DFT results

At the MACE-MPA-0 (machine-learned potential) level, SrCaAgAs in F-43m shows an average volume per atom of 26.8 Å3/atom.

At the DFT (PBEsol) level, orthorhombic ordered Ba$_{0.75}$Ca$_{0.25}$Se in Cmmm shows an average volume per atom of 32.7 Å3/atom.